r²SCAN predicts that tetragonal ordered AlAs0.25Sb0.75 (I-42m, tetragonal) has a heat of formation of -0.33 eV/atom.

LDA predicts that Rb2Al2Se3S (Pm) has a volume of 31.1 Å^3/atom.